DFT results

HSE run on BxGa1−xN (x = 0.923) in F-43m, cubic, disordered solid solution finished: computed band gap = 5.57 eV
r²SCAN run on Fe5Si in P-3m1, trigonal, Fe–Si antisite pair, charge: 0 finished: energy to exchange two nearby atoms = 0.04 eV
r²SCAN with HSE06 band edges run on Au3ScO6 in P-1, C on O's site, site 2i at 0.18 0.14 0.65 (remark: further charges may be stable) finished: unpaired electrons (charge 0) = 0.00, unpaired electrons (charge -1) = 1, unpaired electrons (charge -2) = 0.00
r²SCAN run on MgCu2-type ZrW2, (1 1 1)-oriented surface, W termination above Zr and, on the other side, Zr termination above 3 W finished: mean surface energy = 3.25 J/m², mean tensile surface stress averaged over directions = 1.9 N/m
HSE run on YSnF7 in P21/c, monoclinic, Y-on-Sn antisite (remark: further charges may be stable) finished: transition level above valence band (0/-1) = 1.60 eV, transition level below conduction band (0/-1) = 6.07 eV
r²SCAN+rVV10 run on MnSb2Te4 in C2/m, (010) surface, ending in MnSb2Te4 over MnSb2Te4 finished: outer atoms move out from slab middle (Mn) = -0.35 Å
r²SCAN run on La2PdAu3Ge4 in P4mm, tetragonal, (1 0 0)-oriented surface, LaPdAuGe2 termination above LaAu2Ge2 finished: work function = 4.08 eV
r²SCAN run on GdRu2SiC in Cmcm, dilute Mo solute (remark: it replaces Si; with a chemical potential of -2.25 eV for the replaced atom) finished: heat of solution from its element = 0.06 eV
r²SCAN with HSE06 band edges run on trilithium heptaphosphide (Li3P7) in P212121, orthorhombic, Se substituting for P, Wyckoff position 4a at (0.03, 0.93, 0.23), chemical potentials most favourable to the defect finished: formation energy with Fermi level in mid gap = 2.15 eV
r²SCAN run on La2MnAgAs2O2 in P-4m2, tetragonal, neutral vacancy on the La sublattice, La-rich finished: unrelaxed formation energy = 10.07 eV, change of net moment = -3 μB
r²SCAN run on alpha-ditantalum carbide, dilute-limit Al incorporation (remark: it replaces Ta) finished: heat of solution at saturation = 1.52 eV, change of volume = -1.9 Å³ per solute atom
r²SCAN with HSE06 band edges run on BaBi2O6 in P-31m, trigonal, K substituting for Ba finished: transition level above valence band (+1/0) = 0.78 eV, transition level below conduction band (+1/0) = 2.04 eV, transition level above valence band (0/-1) = 0.94 eV, transition level below conduction band (0/-1) = 1.87 eV
DD-RSH-CAM run on dimagnesium titanate (Mg2TiO4) in P4122, tetragonal, Nb substituting for Ti finished: transition level above valence band (+1/0) = 5.23 eV, transition level below conduction band (+1/0) = 1.88 eV
r²SCAN with HSE06 band edges run on quartz (silicon(IV) oxide) in P3221, trigonal, C substituting for Si finished: transition level above valence band (+1/0) = 2.02 eV, transition level below conduction band (+1/0) = 5.76 eV, transition level above valence band (0/-2) = 7.24 eV, transition level below conduction band (0/-2) = 0.54 eV
r²SCAN run on o-hafnium(IV) oxide in Pca21, orthorhombic, Y-Y pair (Y_Hf–Y_Hf) (remark: the host may rearrange around Y_Hf–Y_Hf(+2); the host may rearrange around Y_Hf(+1)) finished: binding energy (positive if they attract) (Y_Hf(+1) + Y_Hf(+1) → Y_Hf–Y_Hf(+2)) = -0.21 eV
r²SCAN run on barium hexafluoridoplatinate(IV) (BaPtF6) in R-3m, rhombohedral, (10-10)-oriented surface, F termination above 2 F and BaPt, from the bulk band edges finished: electron affinity = 5.01 eV
HSE run on strontium chromate(VI) (SrCrO4) in I41/a, tetragonal, La substituting for Sr (remark: further charges may be stable) finished: transition level above valence band (+1/0) = 2.92 eV, transition level below conduction band (+1/0) = 0.93 eV
HSE run on GaAl3P4 in P-43m, cubic, (2 1 0)-oriented surface, a half layer of GaAl termination above 2 P, from the bulk band edges finished: electron affinity = 3.64 eV
r²SCAN with HSE06 band edges run on Sr2GaGeN in P21/m, interstitial H finished: transition level above valence band (+1/-1) = 0.34 eV, transition level below conduction band (+1/-1) = 0.16 eV
r²SCAN+rVV10 run on BaCaMnTe3 in Cmcm, orthorhombic, (1 3 0)-oriented surface, Mn termination above Ba finished: outer atoms move out from slab middle (Mn) = -0.31 Å
HSE run on disilicon dinitride oxide (Si2ON2) in Cmc21, orthorhombic, Al substituting for Si (remark: further charges may be stable) finished: zero phonon line (electron capture at charge 0) = 5.83 eV, relaxation energy (electron capture at charge 0) = 1.06 eV, mean phonon energy (electron capture at charge 0) = 95 meV, lower bound on the Huang Rhys factor (electron capture at charge 0) = 11.1, classical barrier to nonradiative capture (electron capture at charge 0) = 5.36 eV, emission peak if radiative (electron capture at charge 0) = 4.77 eV
r²SCAN+rVV10 run on CuGaTeSe in I212121, (011) surface, ending in Cu over Te, from the bulk band edges finished: ionization potential = 4.85 eV
r²SCAN+rVV10 with HSE06 band edges run on Sc2GeSe4 in Fd-3m, interstitial H, in the growth that favours it most (remark: further charges may be stable) finished: formation energy with Fermi level in mid gap = 0.69 eV
r²SCAN run on lanthanum orthovanadate (LaVO4) in P21/c, monoclinic, (0 0 1)-oriented surface, O termination above 2 O finished: surface energy = 0.57 J/m2